{"formula": "HfZr6In", "sg": "Amm2, #38", "case": "+1.6% uniaxial strain along [001]", "xc": "HSE12s", "calculated energy gap [eV]": 0.0}